Simulation summary

tetragonal Sn2CSi5 in P-42m, No. 111
functional: LDA
density of states within about 0.2 eV of the Fermi level: 0.260 states/eV per atom